Computed values

At the DFT-r2SCAN level, an ordered alloy with Mn on 1 of 8 Ga sites in GaAs (F-43m) (neutral Ga7MnAs8 cell of symmetry F-43m, in shear on (111) along [11-2], other stresses relaxed) shows a length of the most stretched Ga–As bond at 0% shear strain of 2.463 Å, a length of the most stretched Ga–As bond at 1.4% shear strain of 2.463 Å, a length of the most stretched Ga–As bond at 3.5% shear strain of 2.464 Å, a length of the most stretched Ga–As bond at 7% shear strain of 2.467 Å, a length of the most stretched Ga–As bond at 10.5% shear strain of 2.472 Å and a length of the most stretched Ga–As bond at 14% shear strain of 2.478 Å.